First-principles data

With r2SCAN, we obtain for O interstitial in an amorphous In-Ga mixed oxide (In:Ga = 1:1 by moles of metal) (charge 0, as a peroxide ion, with O bonded to Ga at 1.91 Å, In at 2.38 Å, and O bonded to In at 2.12 Å, In at 2.13 Å) (remark: a learned potential made the glass) a r(O–O) of 1.448 angstrom, a highest harmonic wavenumber of the defect with the host atoms frozen of 934 cm⁻¹ and a ⟨q_Bader⟩ of those O atoms of -0.70 e.